| compound | symmetry | system | method | remark | result |
|---|---|---|---|---|---|
| w-AlN | - | Al_{N} defect, charge +1, spin 3/2, about C3v symmetry, nucleus: Al with 4 N at 1.88 to 2.12 Å and 4 Al at 2.39 to 2.61 Å, 2.39 Å from the atom with the most spin | DD-PBE0 on HSE06 geometries | - | e²qQ/h of ²⁷Al 9.13 MHz; integrated spin magnetization in the atom's Voronoi volume 0.134 electrons |
| HfZrO4 (hafnium zirconium oxide) | #7 | Al_{Zr} defect, polar orthorhombic phase, Hf and Zr in alternate (001) planes, charge 0, spin 1/2, about C1 symmetry, nucleus: Al with 6 O at 1.92 to 2.00 Å, part of the defect, 1.97 Å from the atom with the most spin | DFT-HSE06 | a lower, rearranged state exists | e²qQ/h of ²⁷Al 3.12 MHz; quadrupole asymmetry parameter 0.64; integrated spin magnetization in the atom's Voronoi volume -0.008 electrons; s contribution to the site's PAW-sphere spin magnetisation -0.003 electrons; l = 1 component of the spin population in the atom's PAW sphere -0.004 electrons; d contribution to the site's PAW-sphere spin magnetisation -0.001 electrons |
| tetragonal rutile SnO2 | - | Al_{Sn}-Vac_{O} pair, charge +2, spin 1/2, about Cs symmetry, nucleus: Al with 5 O at 1.79 to 2.03 Å, part of the defect, 2.03 Å from the atom with the most spin | DFT-HSE06 | - | e²qQ/h of ²⁷Al 9.66 MHz; quadrupole asymmetry parameter 0.55; integrated spin magnetization in the atom's Voronoi volume -0.010 electrons; s contribution to the site's PAW-sphere spin magnetisation -0.002 electrons; l = 1 component of the spin population in the atom's PAW sphere -0.004 electrons; d contribution to the site's PAW-sphere spin magnetisation -0.002 electrons |
| alpha-Al2O3 | - | C_{O}-N_{O} pair, charge +2, spin 1/2, about C1 symmetry, nucleus: Al with 4 O at 1.78 to 2.06 Å, 1 N at 1.97 Å and 1 C at 2.14 Å, 2.14 Å from the atom with the most spin | DD-PBE0 on HSE06 geometries | - | e²qQ/h of ²⁷Al -7.72 MHz; integrated spin magnetization in the atom's Voronoi volume 0.038 electrons |
| quartz (SiO2) | #154 | Al_{Si}-C_{Si} pair, charge 0, spin 1/2, about C1 symmetry, nucleus: Al with 4 O at 1.70 to 1.84 Å, part of the defect, 3.62 Å from the atom with the most spin | DFT-HSE06 | - | e²qQ/h of ²⁷Al 13.2 MHz; quadrupole asymmetry parameter 0.10; integrated spin magnetization in the atom's Voronoi volume 0.000 electrons |